Computed values

Within PBEsol on HSE06 bands, electrons in AgAlO2 in P63/mmc is found to have an a-axis conductivity mass at 300 K of 1.1 mₑ and a transport effective mass in the c direction at 300 K of 0.27 mₑ.
Within PBEsol on HSE06 bands, holes in ScAlN₂ in Pmc2₁, orthorhombic is found to have a conductivity mass (300 K) of 1.4 mₑ, a total DOS mass md* at T = 300 K of 1.7 mₑ, an effective density of states N_eff at 300 K of 5.4 ×10¹⁹ per cm³, a model-predicted Seebeck coefficient α at a doping level of 1e18 cm⁻³ and T = 300 K of 530 uV/K, an ε∞ of 5.10 and an εs of 11.7.
Within PBEsol on HSE06 bands + SOC, holes in γ-GaSe in R3m is found to have an a-axis conductivity mass at 300 K of 1.4 mₑ and a transport effective mass in the c direction at 300 K of 0.15 mₑ.